Computed values

With DFT-r2SCAN, we obtain for Y2NiIr4P3 [P-4m2] a main component V_zz of the EFG tensor at Y of -2.42 ×10²¹ V/m², an EFG asymmetry parameter η at the Y site of 0.40, a main component V_zz of the EFG tensor at Ni of -2.65 ×10²¹ V/m², an EFG asymmetry parameter η at the Ni site of 0.00, a Ni quadrupolar coupling magnitude of 10.4 MHz and a highest Ni NQR frequency of 5.19 MHz.
Calculations on Na2PtBr5 [#63] with r²SCAN+rVV10 yield an absorptive part of the interband relative permittivity at 3 eV of 2.6 and an absorptive part of the interband relative permittivity at 5 eV of 1.7.